Calculated properties

| formula | case | method | defect donor level below the conduction band minimum (hybrid functional, relaxed) [eV] | hybrid-functional acceptor charge transition level above the valence band edge at the hybrid-relaxed geometry [eV] | distance of the defect's deepest level from the nearer of the VBM and CBM (hybrid DFT, relaxed geometry) [eV] |
|---|---|---|---|---|---|
| 3C-AlN | O on the N site (ON) | HSE06's form, relaxed | 0.08 | 5.40 | 0.08 |